According to DFT (r2SCAN), Mo self-diffusion along the coincidence interface of Mo(110) with N-terminated WC-type TaN(0001) (matched at 15:14 surface cells, rotated by 0.4°, TaN strained by 1.4% and -0.7%) (remark: this method missed its lab check; an idealized interface) has a formation energy of a Mo vacancy, E_f^vac of 1.92 eV and an energy of formation of a Mo self-interstitial of 1.68 eV.
At the RPBE level, Mo self-diffusion along the Σ3 (112)[1-10] symmetric tilt grain boundary in bcc Mo (remark: the same calculation in r2SCAN missed its lab check) shows a formation energy of a Mo vacancy, E_f^vac of 2.46 eV and an energy of formation of a Mo self-interstitial of 4.98 eV.